Simulation summary

When the reaction O-Ni(C5H5)* + H2O + H2O → O-Ni(OH)* + CpH + H2O (co-reactant's ligand exchange; following O-H* + NiCp2 → O-Ni(C5H5)* + CpH; the grafted Ni is bonded to one O of the surface) on alpha-cristobalite SiO$_2$ (101) surface, single silanol coverage 4.9 /nm² (1.63 nm² cell) is calculated with ωB97M-V//r²SCAN+rVV10 (remark: r2SCAN+rVV10 missed its lab check on barriers; a higher saddle may lie on the way; a spin crossing wasn't calculated; the path was followed in a higher electronic state), the E$_a$ (relative to the adsorbed state) is 2.38 eV, the transition-state energy relative to the separated reactants is 0.73 eV, the reverse barrier height with respect to the products in their adsorbed state is 0.71 eV and the max(E$_j$ − E$_i$) over all states i and later states j of the reaction path, including the desorbed state is 2.38 eV.